DFT results

We ran r2SCAN on ZrTaMn$_2$Ni$_4$Sb$_4$ in I$\bar{4}$, #82 and found that its total magnetic moment per atom is 0.8 μB/atom.